According to r2SCAN with a full core hole, an O atom (neighbours Ga at 1.86 Å (which has 3 O), Ga at 1.94 Å (5 O), In at 2.07 Å (7 O); 3.32 Å from the defect) at an O vacancy (charge 0; the missing O was bonded to 1 In and 2 Ga; nearest metals Ga at 1.6 Å, In at 1.6 Å, Ga at 2.7 Å, Ga at 3.0 Å and In at 3.2 Å) in amorphous In-Ga oxide (In:Ga = 1:1) (1 eV broadening, energy scale calibrated to ZnO's measured peak) (remark: not checked against measurements; a learned potential made the glass) has a cross section at the 1st of 3 maxima in the O K-edge NEXAFS spectrum of 0.74 Mb, an O K-edge absorption cross section at the 2nd of 3 peaks of 0.76 Mb and an O K-edge XANES intensity at the top of peak 3 of 3 (as a cross section) of 0.99 Mb.

At the ωB97M-V with measured sublimation enthalpies level, the reaction IrCp(CO)2(g) + 1/2 CH3CH2OH(g) → Ir(s) + CpH(g) + 1/2 CH3CHO(g) + 2 CO(g) (remark: this method missed its lab check) shows an enthalpy change of the reaction at 298 K of 1.08 eV.

According to r2SCAN+rVV10, a 4-atom Co cluster on bare β-Si3N4(0001) (most favorable lying-down configuration) (remark: the surface is metastable, as it has a lower form) has a d_min(Co-Co) in the cluster of 2.32 Å, a nearest-neighbour distance to surface N of 1.89 Å, a Q_Bader of the cluster of 1.79 e, a net spin magnetization of the cluster by Hirshfeld partitioning of 9.1 μB and a cluster adhesion energy referenced to the unrelaxed gas-phase cluster in its supported shape (positive means bound) of 12.25 eV.

According to DFT-PBEsol, the band of the Ge-C stretch of CH3 bonded to Ge (one mode per cell) at the reacting site after the step SiH3CH3(g) → SiH3* + CH3* (at neighbouring atoms of two dimers in one row (bare Ge and bare Ge)) on H/Si(001)-(2×1) (fully covered apart from the reacting sites) (2.4 nm² per periodic cell) (remark: not checked against measurements; the product may have lower forms; rough, from few k-points) has an absolute IR intensity A per cell (E ∥ surface, both directions summed) of 3.7 km/mol.